{"formula": "CuBr(110) surface", "case": "reaction Cu(PMe3)* + Br* → Cu vacancy + CuBr(PMe3)(g) at a top Cu atom (originally bonded to 3 Br), 1.78 nm² cell", "xc": "rev-vdW-DF2//r²SCAN+rVV10", "remark": "not checked against measurements; the whole slab distorted, so it may not be the real surface", "desorption energy of the volatile etch product [eV]": 1.52}
{"formula": "conversion of surface-bound SiH₄ to surface-bound SiH₃ and one H adatom on Ir(111) with acac preadsorbed at an areal density of 1.9 nm⁻²", "case": "1.61 nm² cell, acac: acetylacetonate", "xc": "harmonic transition-state theory on rev-vdW-DF2", "remark": "this method missed its lab check on clean surfaces' barriers; a bond is so stretched that an adsorbate may be little more than its pieces; the path may rise further; only an estimate, as no saddle converged", "lg(k_rev/s⁻¹) at 300 °C, site-normalised, unit coverages": -8.5}
{"formula": "intermediate in the aqueous cleavage of the Si-C bond of Si(OH)2F-CH2SiH3 (a cluster model of SiC or SiCO) by HF with H3O⁺", "case": "3 further explicit waters, etchant at 1 mol/L, its parts already together, associative path; at this point: adduct", "xc": "B3LYP-D4/C-PCM", "length of the Si–C bond to the leaving group [Å]": 1.865}
{"formula": "CH₃OH(ads) → CH₂OH(ads) + H(ads) on Ru(10-15) with 1.2 nm⁻² of preadsorbed 2,4-dimethylpentadienyl", "case": "1.69 nm² cell, dmpd: 2,4-dimethylpentadienyl", "xc": "rev-vdW-DF2", "remark": "this method missed its lab check on clean surfaces' barriers", "E_TS − E_IS, with the adsorbed reactant as initial state [eV]": 0.53, "E_TS − E(separately adsorbed products) [eV]": 0.87}
{"formula": "HZO", "sg": "#7", "case": "complex formed by Sc on the Hf site and Y on the Zr site, polar orthorhombic phase, Hf and Zr in alternate (001) planes, charge 0, atom: Sc with 7 O at 2.08 to 2.26 Å, part of the defect", "xc": "r²SCAN ΔSCF", "remark": "such values missed their lab check, which had only other elements", "Sc 2p core-level binding energy shift relative to substitutional Sc on the Hf site in charge state -1 [eV]": 0.05, "Sc 2p initial-state CLS vs. Sc_Hf (q = -1) [eV]": 0.02, "final-state relaxation contribution to the Sc 2p BE shift (reference: Sc on the Hf sublattice at charge -1) [eV]": 0.03}
{"formula": "aqueous Ge(SiH₃)(OH)₂-SiH₃ + HF reaction (Ge–Si cleavage, SiGe cluster model)", "case": "6 further explicit waters, etchant at 1 mol/L, associative path", "xc": "r²SCAN-D4/SMD//B3LYP-D4", "remark": "this method missed its lab check", "ΔG_RC relative to isolated reactants (T = 25 °C) [kJ mol⁻¹]": 8.5, "ΔG of TS1 for Ge-F bond formation at 25 °C with respect to the separate reactants [kJ mol⁻¹]": 44.1, "free-energy difference at 25 °C (first intermediate, an adduct, minus separated reactants) [kJ mol⁻¹]": 35.9, "relative free energy of TS2 at 25 °C (Ge-Si cleavage, separated reactants taken as zero) [kJ mol⁻¹]": 137.1, "G(INT2) − G(separated reactants) at 25 °C (bond broken, new group on the center) [kJ mol⁻¹]": 129.0, "G(TS3, 2 H transfers) − ΣG(isolated reactants) at 25 °C [kJ mol⁻¹]": 128.7}
{"formula": "wurtzite GaN", "sg": "P63mc", "case": "As on N's site next to interstitial N, net spin 0 μB at charge +3 and 1 μB at charge +2", "xc": "DD-r²SCAN", "remark": "it has rearranged away from the named sites; one charge is never the lowest (negative U)", "(3+/2+) thermodynamic transition level above the valence band edge [eV]": 1.70, "(3+/2+) thermodynamic transition level below the conduction band edge [eV]": 1.99}
{"formula": "dissociation of adsorbed Rh(C₂H₄)₂ into adsorbed Rh(C₂H₄) and C₂H₄ on mixed Al/Rh-terminated RhAl(110) precovered with 11.9 aluminum atoms per nm²", "case": "1.01 nm² cell", "xc": "r²SCAN+rVV10//rev-vdW-DF2", "remark": "the same calculation in rev-vdW-DF2 missed its lab check on clean surfaces' barriers; it binds differently on the clean surface", "coverage-induced shift of the transition-state energy from its clean-surface value, both relative to the gas phase [eV]": -1.88}
{"formula": "α-cristobalite SiO₂(101) with a single-silanol surface concentration of 4.9 × 10¹⁴ cm⁻²", "case": "reaction O-Zr(NMe2)3* + H2S → O-Zr(NMe2)2(SH)* + HNMe2 (co-reactant's ligand exchange; following O-H* + Zr(NMe2)4 → O-Zr(NMe2)3* + HNMe2; the grafted Zr is bonded to one O and one OH of the surface), 1.63 nm² cell", "xc": "transition-state theory on r²SCAN+rVV10", "remark": "this method missed its lab check on barriers; the products lie above the transition state; the starting surface has a lower form", "log10(k/s⁻¹) from the adsorbed state at 400 °C": 10.9}
{"formula": "monoclinic zirconia", "case": "complex formed by N on the O site and an interstitial F atom, charge -1, spin 1/2, on the O site with 3 Zr at a mean 2.09 Å, about C1 symmetry, nucleus: Zr with 6 O at 2.08 to 2.32 Å, 1 N at 2.12 Å and 1 F at 2.28 Å, 2.12 Å from the atom with the most spin", "xc": "PBEsol on HSE06 geometries", "remark": "this charge is never the stable one", "Voronoi atomic spin population ρ [electrons]": 0.009}
{"formula": "cubic boron nitride", "case": "vacancy-mediated Ca diffusion on the B sublattice, path: the lowest for long-range travel, charge -4", "xc": "r²SCAN", "remark": "not checked against measurements", "activation energy for migration [eV]": 4.03, "migration volume (positive if pressure raises the barrier) [Å3]": 0.3, "biaxial strain sensitivity of the activation energy for migration, (001) plane, tension positive, signed minimum over orientations [meV/%]": -135, "biaxial strain sensitivity of the activation energy for migration, (001) plane, tension positive, signed maximum over orientations [meV/%]": 208, "min. dE_m/dε over orientations (uniaxial stress ∥ [110], tensile ε > 0) [meV/%]": -235, "maximum strain derivative of the migration barrier over orientations, uniaxial stress along [110] (tensile strain positive) [meV/%]": 210}
{"formula": "gaseous SnCl3(NCO)", "case": "name: trichloro(isocyanato)tin", "xc": "binary-encounter-Bethe (BEB) theory on G0W0 levels//ωB97X-D3(BJ)", "remark": "not checked against measurements", "electron-impact ionisation rate coefficient for Maxwellian electrons at kT = 2 eV [m³/s]": 2.1e-16, "electron-impact ionisation rate coefficient for Maxwellian electrons at kT = 3 eV [m³/s]": 2.3e-15, "electron-impact ionisation rate coefficient for Maxwellian electrons at kT = 5 eV [m³/s]": 1.9e-14, "electron-impact ionisation rate coefficient for Maxwellian electrons at kT = 10 eV [m³/s]": 1.1e-13}
{"formula": "elementary step ZrCl₄(ads) + SiI₃(ads) → ZrCl₃(ads) + SiClI₃(ads) on Si-terminated ZrSi₂(021) (c < a < b axis setting)", "xc": "r²SCAN+rVV10//rev-vdW-DF2", "remark": "this method puts whole depositions too far uphill", "reaction energy relative to isolated adsorbed species, without coadsorbate interactions [eV]": 1.09}
{"formula": "4H-silicon carbide", "sg": "#186", "case": "complex formed by Ga on the Si site and Ga on the Si site, 4H polytype, charge -1, spin 1/2, on the hexagonal site of Si and the hexagonal site of Si, about Cs symmetry", "xc": "HSE06", "net unpaired spin on all carbon atoms combined [electrons]": 0.91, "net unpaired spin on all gallium atoms combined [electrons]": 0.06, "net unpaired spin on all silicon atoms combined [electrons]": 0.03}
{"formula": "TiO2", "sg": "P42/mnm", "case": "cleavage on the (111) plane, rutile-type structure, a corrugated cut whose sides interlock by 0.24 Å, with O outermost on both sides", "xc": "r²SCAN+rVV10 on r²SCAN geometries", "remark": "not checked against measurements; may depend on the slab's thickness; this cut was chosen for its relaxed work, and a flat one may break fewer bonds", "rigid decohesion energy (sum over both surfaces, no relaxation) [J m-2]": 6.71}
{"formula": "the reaction Ni(CH2CHCH2)(Cp)* → Ni(cyclo[CCHCHCHCH])(CH2CHCH2)* + H* on Ni/Si-terminated NiSi(010) (axes b < a < c)", "xc": "harmonic transition-state theory on RPBE//rev-vdW-DF2", "remark": "an adsorbate's ring lies on the surface, and has nearly left its metal; the barrier may be far too high, as the path may not begin at the reactant's lowest pose", "lg(k_rev/s⁻¹) at 300 °C, site-normalised, unit coverages": -0.1}
{"formula": "La atom dissolved interstitially in amorphous TaB₂", "case": "relaxed from the largest voids, mean over sites", "xc": "PBEsol on r²SCAN geometries", "remark": "not checked against measurements; a learned potential made the glass", "incorporation energy with respect to bulk La [eV]": 2.41}
{"formula": "lone Cu adatom on the Ni-alloyed Al(111) surface, with Ni in 25% of top-layer sites", "xc": "transition-state theory on PBEsol", "remark": "not checked against measurements; a lower route may have been missed; the adatom is metastable, as it's lower once it enters or rearranges the surface; the clean slab's structure differs between functionals; the added element's arrangement is assumed; the prefactor is assumed, and may be tenfold off", "single-path hopping rate in the most favorable direction at 25 °C [s⁻¹]": 2.1e-14, "single-path hopping rate in the most favorable direction at 100 °C [s⁻¹]": 5.5e-09, "single-path hopping rate in the most favorable direction at 250 °C [s⁻¹]": 0.0089, "single-path hopping rate in the most favorable direction at 400 °C [s⁻¹]": 26}
{"formula": "amorphous In-Ga-Zn oxide (In:Ga:Zn = 3:1:1)", "case": "Zn atom (with a share of the trapped electrons; neighbours O at 2.07, 2.18, 2.26 and 2.38 Å; nearest metal In at 2.68 Å; 5.28 Å from the defect) at interstitial H (charge -1; as a hydroxyl; nearest metals In at 2.3 Å, Zn at 2.3 Å, Zn at 2.6 Å, In at 2.7 Å and In at 2.8 Å)", "xc": "r²SCAN", "remark": "not checked against measurements; a learned potential made the glass; it may ionize in a larger cell; metals trap two of the electrons, and in HSE06 such forms are almost never as stable as charge +1; without the cell's charged background, about 0.2 eV higher per unit of positive charge; with the core hole its sign may differ", "Zn 1s binding energy shift without final-state effects, relative to the Zn average in the defect-free film [eV]": 0.87, "initial-state contribution to the Zn 1s binding energy shift, referenced to the same atom with no defect present [eV]": 0.41}
{"formula": "amorphous In-Ga-Zn oxide (In:Ga:Zn = 3:2:1)", "case": "In atom (neighbours O at 2.05, 2.06, 2.15, 2.18 and 2.28 Å; nearest metal Ga at 2.86 Å; 2.43 Å from the defect) at an O vacancy (charge +2; the missing O was bonded to 4 In; nearest metals In at 2.3 Å, In at 2.4 Å, In at 2.6 Å, In at 2.7 Å and Ga at 3.3 Å)", "xc": "HSE06 on r²SCAN geometries", "remark": "such values missed their lab check, which had only other elements; a learned potential made the glass; the structure isn't a minimum in HSE06", "C_Q(¹¹⁵In) [MHz]": 276, "electric-field-gradient (EFG) asymmetry η": 0.75}
{"formula": "Si₃N₄ on polar GaN surfaces", "case": "N atom (bonded to 1 H at 1.01 Å and 2 Si at 1.68 to 1.72 Å; 1.5 Å from the defect's centre; 4.8 Å into the amorphous Si3N4 from the interface at the Ga face (0001) of GaN) at an N vacancy (charge +3; 3.7 Å into the amorphous Si3N4 from the interface at the Ga face (0001) of GaN) in a stack", "xc": "HSE06 ΔSCF", "remark": "atoms' shifts narrowly missed their lab check; one small model of the interface; includes a wider rearrangement of the stack; a bond of the stack has broken; a lower structure may be missing", "N 1s core-level shift relative to the same atom in the defect-free structure [eV]": 1.71}
{"formula": "Hf₀.₅Zr₀.₅O₂ (Pca2₁)", "case": "(011) film at +3% biaxial strain, one quasi-random Hf16Zr16O64 cell, lowest unconstrained path found for polarization reversal in 32 formula units", "xc": "HSE06 on r²SCAN+rVV10 geometries", "remark": "not checked against measurements; the path passes a structure below both polar states", "polarization switching barrier [meV per formula unit]": 27.3}
{"formula": "aluminum arsenide", "sg": "#216", "case": "recoil event initiated on the aluminum sublattice, bonded to 4 As, 144-atom cell at 0 K, kicked about 3° off [-1-1-1], 68° from pointing at a bonded neighbour, on a line that passes 2.1 Å from the As atom 4.2 Å ahead, one trajectory after a recoil of 9.09 eV", "xc": "r²SCAN molecular dynamics", "time of maximum potential energy [fs]": 142.4, "PKA displacement magnitude Δr at maximum E_pot [Å]": 5.06, "d_min(Al–Al) reached in the cell [Å]": 2.51, "Al–As distance of closest approach in the simulation cell [Å]": 2.18, "d_min(As–As) reached in the cell [Å]": 3.40}
{"formula": "gas-phase dissociation Ti(SiMe3)(OMe)3⁺ (rearranged) → Ti(OMe)3 + SiMe3⁺", "xc": "ωB97M-V//ωB97X-D3(BJ)", "remark": "not checked against measurements", "reaction energy for dissociation at 0 K [eV]": 2.81}
{"formula": "magnesium oxide", "sg": "#225", "case": "complex formed by N on the O site and Na on the Mg site, charge +1, spin 1/2, about Cs symmetry, nucleus: Na with 5 O at 2.20 to 2.23 Å and 1 N at 2.70 Å, part of the defect, 2.7 Å from the atom with the most spin", "xc": "r²SCAN on HSE06 geometries", "remark": "this charge is never the stable one; the isotropic part lacks core polarization", "²³Na isotropic hyperfine coupling constant [MHz]": -0.68, "²³Na axial hyperfine parameter b (with A∥ = a + 2b) [MHz]": 0.49}
{"formula": "monoclinic hafnium oxide", "case": "complex formed by Y on the Hf site and Zr on the Hf site, charge +1, spin 1, about C1 symmetry, nucleus: O with 3 Hf at 2.08 to 2.36 Å and 1 O at 2.27 Å, 2.67 Å from the atom with the most spin", "xc": "r²SCAN on HSE06 geometries", "remark": "in a test radical the isotropic part was over 25% off the all-electron value", "¹⁷O isotropic hyperfine coupling constant [MHz]": -43.5, "uniaxial hyperfine constant b of the oxygen-17 nucleus (A∥ = a + 2b) [MHz]": -30.3}
{"formula": "alpha-arsenic triselenide", "case": "Pt on the As site, on the 4e site with 3 Se neighbours at a mean 2.42 Å", "xc": "HSE06", "zero-phonon transition energy for hole capture by the q = -1 defect [eV]": 1.24, "d_FC (hole capture, initial charge state -1) [eV]": 0.51, "average phonon energy for hole capture in charge state -1 [meV]": 11, "HR factor S, lower limit (h⁺ capture, charge state -1)": 48.3, "classical hole capture barrier (q = -1) [eV]": 0.26, "emission peak energy for radiative hole capture in charge state -1 [eV]": 0.73}
{"formula": "amorphous In-Ga-O with In:Ga = 1:1", "case": "Ga atom (bonded to 4 O; to 5 O without the defect; 2.39 Å from the defect) at an O vacancy (charge 0; the missing O was bonded to 3 Ga; nearest metals Ga at 1.5 Å, Ga at 1.6 Å, Ga at 2.4 Å, In at 3.4 Å and Ga at 3.4 Å)", "xc": "LAK on r²SCAN geometries", "remark": "such values missed their lab check; a learned potential made the glass", "⁷¹Ga NMR quadrupolar coupling parameter C_Q [MHz]": 18.4}
{"formula": "O interstitial near the amorphous Al₂O₃/monolayer MoS₂ interface", "case": "2.1 Å into the amorphous Al2O3 from interface 1, bonded to 1 Al + 1 O at charge +2, bonded to 2 Al + 1 H at charge -2", "xc": "HISS", "remark": "one site in one model; the defect moves or rebonds away from this site; the same calculation in HSE06 missed its lab check", "Fermi level at the 0/-2 charge-state crossover, relative to the monolayer MoS₂ VBM [eV]": 1.28}
{"formula": "cubic dysprosium oxide", "case": "interstitial Co atom", "xc": "r²SCAN with HSE06 band edges", "remark": "a lower state may be missing; a further charge may be stable", "lowest stable charge state q [e]": -1}
{"formula": "N substituting for O near the interface of Al₂O₃ on Al₀.₂₅Ga₀.₇₅N(0001)", "case": "1.1 Å into the amorphous Al2O3 from interface 2, the N face, (000-1), of Al0.25Ga0.75N against Al2O3, at a site bonded to 3 Al", "xc": "r²SCAN", "remark": "one site in one model; shallow levels aren't counted", "q(E_F = E_VBM), Al₀.₂₅Ga₀.₇₅N [e]": 1, "lowest-energy charge state with the Fermi level at the Al₀.₂₅Ga₀.₇₅N CBM [e]": -1}
{"formula": "wurtzite CdSe (P63mc) with In on 6.25% of the Cd sites (1.1×10²¹ cm⁻³)", "case": "periodic array of neutral dopants, at the undoped r2SCAN+rVV10 lattice, no spin-orbit coupling", "xc": "LAK on r²SCAN geometries", "remark": "not checked against measurements", "doping-induced shift of the lowest level of the split conduction band edge [eV]": -0.206, "spectral weight (split conduction band edge, lowest level) [%]": 91, "doping-induced energy shift of the second level from the bottom of the split CB edge manifold [eV]": 0.881, "spectral weight of the second-lowest level of the split conduction band edge [%]": 8}